Calculated properties

| Crystal | Case | Functional | Remark | Result |
|---|---|---|---|---|
| clean Mo(110) | ordered monolayer of the thiol C6HF5S (R-SH → RS* + ½ H2, R = pentafluorophenyl), 2.86 molecules per nm², 1 per cell | rev-vdW-DF2 | a packing with broken molecules is lower, so the layer may not last | average number of bonds to the surface 3 per molecule; avg. bond length, adsorbate S to substrate Mo 2.49 Å |
| clean Ni(111) | ordered monolayer of C6H6O (R-OH → RO* + ½ H2, R = phenyl), 3.21 molecules per nm², 1 per cell | rev-vdW-DF2 | - | average number of bonds to the surface 5 per molecule; avg. bond length, adsorbate O to substrate Ni 2.01 Å; avg. bond length, adsorbate C to substrate Ni 2.17 Å |
| clean Ru(0001) | ordered monolayer of the carboxylic acid C8H8O2 (R-COOH → RCOO* + ½ H2, R = benzyl), 4.54 molecules per nm², 2 per cell | rev-vdW-DF2 | - | average number of bonds to the surface 2 per molecule; avg. bond length, adsorbate O to substrate Ru 2.09 Å |
| clean Ta(110) | ordered monolayer of the sulfonic acid C6H6O3S (R-SO3H → RSO3* + ½ H2, R = phenyl), 4.35 molecules per nm², 2 per cell | rev-vdW-DF2 | - | average number of bonds to the surface 3 per molecule; avg. bond length, adsorbate O to substrate Ta 2.25 Å |
| bare TiC(100) | ordered monolayer of the phosphonic acid C6H7O3P (R-PO(OH)2 → RPO3H* + ½ H2, R = phenyl), 4.29 molecules per nm², 2 per cell | rev-vdW-DF2 | - | average number of bonds to the surface 2 per molecule; avg. bond length, adsorbate O to substrate Ti 2.06 Å |
| clean Pd(111) | ordered monolayer of the carboxylic acid C7H6O2 (R-COOH → RCOO* + ½ H2, R = phenyl), 5.09 molecules per nm², 2 per cell | rev-vdW-DF2 | r2SCAN+rVV10's magnetism here may be an artefact; without spin, though the layer may be magnetic | average number of bonds to the surface 2 per molecule; avg. bond length, adsorbate O to substrate Pd 2.09 Å |
| bare tetragonal SrTiO3(001), TiO2-ended | ordered monolayer of the phosphonic acid C6H7O3P (R-PO(OH)2 → RPO3H* + H*, R = phenyl, H* on a surface anion), 4.95 molecules per nm², 3 per cell | rev-vdW-DF2 | not every molecule is bonded to the surface; protons moved, so the layer isn't quite the equation's product | average number of bonds to the surface 1.33 per molecule; avg. bond length, adsorbate O to substrate Ti 2.06 Å |
| clean Pt(111) | ordered monolayer of the alkyne C8H6 (R-C≡CH → RCC* + ½ H2, R = phenyl), 3.75 molecules per nm², 1 per cell | rev-vdW-DF2 | - | average number of bonds to the surface 4 per molecule; avg. bond length, adsorbate C to substrate Pt 2.07 Å |